Crystal; Space group; Case; Method; Surface energy γ [J/m2]
CsNi2Se2; I4/mmm; (001) surface; PBE; 0.22
(111)-oriented MgCu2-type SrAl2 surface; Fd-3m; another cut; PBE; 0.80
ThNi; P21/m; (001) surface, no spin; PBE; 1.13
(001)-oriented monoclinic Pd2Pt3Ga surface; Cm; -; r2SCAN; 1.35
(001)-oriented monoclinic KPt2P2 surface; C2/m; another cut; r2SCAN; 0.51
(103)-oriented tetragonal SrPd2As2 surface; I4/mmm; -; r2SCAN; 0.61
(001)-oriented monoclinic Y2CuO2Br3 surface; P2_1/m; -; r2SCAN+rVV10; 0.16
(0001)-oriented rhombohedral Sr2Y2Cu13 surface; R-3m; -; PBE; 0.16
Ca2Tl3Bi3; Pmmm; (112) surface; r2SCAN+rVV10; 0.48
Pd2TiAl; P63/mmc; (0001) surface; r2SCAN; 1.65
(0001)-oriented hexagonal CePdP surface; P6_3/mmc; -; r2SCAN+rVV10; 1.66
(110)-oriented cubic Ba3Ir4Ge4 surface; I-43m; -; r2SCAN+rVV10; 1.12